Calculated properties

1. Sr3Fe3TaSi2O14 (space group P321): the RPA on the spins' coupling (on r²SCAN+U's orbitals) energy of antiparallel relative to parallel spins in the random phase approximation -17 meV per magnetic atom
2. HoFeO3 (space group Pnma): the RPA on the spins' coupling (on r²SCAN+U's orbitals) energy of antiparallel relative to parallel spins in the random phase approximation -182 meV per magnetic atom, single-anion-mediated magnetic coupling from the RPA -30.3 meV
3. Ga2VSe4 (space group P-3m1): the RPA on the spins' coupling (on r²SCAN+U's orbitals) energy of antiparallel relative to parallel spins in the random phase approximation -27 meV per magnetic atom
4. CrVO4-III: the RPA on the spins' coupling (on r²SCAN+U's orbitals) energy of antiparallel relative to parallel spins in the random phase approximation -10 meV per magnetic atom
5. Ni2V4O9 (space group Cc): the RPA on the spins' coupling (on r²SCAN+U's orbitals) energy of antiparallel relative to parallel spins in the random phase approximation -41 meV per magnetic atom
6. Mn(BF4)2 (space group Pnma): the RPA on the spins' coupling (on r²SCAN+U's orbitals) (remark: too small to rank the orders) energy of antiparallel relative to parallel spins in the random phase approximation 0.0 meV per magnetic atom
7. Fe2TiO4 (space group C2/c): the RPA on the spins' coupling (on r²SCAN+U's orbitals) energy of antiparallel relative to parallel spins in the random phase approximation -35 meV per magnetic atom
8. Mg2MnWO6 (space group R3): the RPA on the spins' coupling (on r²SCAN+U's orbitals) energy of antiparallel relative to parallel spins in the random phase approximation -7 meV per magnetic atom